According to MS-B86bl, Re incorporated on the Si sublattice (Re(Si)) in wurtzite-stannite Cu2MgSiSe4 (1 in every 4 substituted) has a calculated highest occupied to lowest unoccupied eigenvalue gap of 0.054 eV.

According to sX-LDA, the AgIBr2(100) surface (C2/m) (7.4 Å thin film) has a calculated band gap of 1.5 eV.

According to PBEsol, MoNbSi (P31m) has a N(E) within ~0.4 eV of E_F of 0.420 states/eV per atom.

At the PET-OMat-S (machine-learned potential) level, AgSr2 (C2/m) shows a heat of formation of -0.2 eV/atom.

According to AM05, SnGePt2O8 (Immm) (remark: doubtful: the cell and its end members may not have kept one structure) has a mixing enthalpy with respect to Cmmm SnPtO4 and Cmmm GePtO4 of 13.84 meV/atom.

According to HSE06, 9R-BaGeO3 (R-3m) has a V/N of 13 A^3/atom.

According to HSE06, Y3Mn2Ge7 (Cmmm) has a N(E) within ~0.4 eV of E_F of 0.392 states/eV per atom.

At the PET-OMat-S (machine-learned potential) level, a neutral Au vacancy defect (Vac(Au)) (4-fold site) in AuTeSe (P2/c) (24-atom cell, μ_i = μ_i(pure element)) shows a formation enthalpy of 0.7 eV.

At the BEEF-vdW level, a neutral Ga vacancy defect (Vac(Ga)) (next to 2 As, 1 P and 1 Sb) in ordered GaP0.5As0.25Sb0.25 (Pm) (32-atom cell, μ_i = μ_i(pure element)) (remark: doubtful) shows a formation enthalpy of 2.0 eV.

According to r2SCAN, a neutral Mg vacancy defect (Vac(Mg)) (site 3 of 3) in Cu6Mg6Ca (C2/m) (26-atom supercell) has an average displacement of first-nearest-neighbor atoms away from the defect site of -0.053 angstrom and a maximum displacement of a host atom from its unrelaxed position of 0.451 angstrom.

According to BEEF-vdW, TiWRu6Al4 (Pmmm) (remark: doubtful: it includes the strain energy of another functional's geometry) has a heat of formation of -0.6 eV/atom.

At the r²SCAN+D3(BJ)-ATM level, LaO (I-43m) shows a V/N of 26 A^3/atom.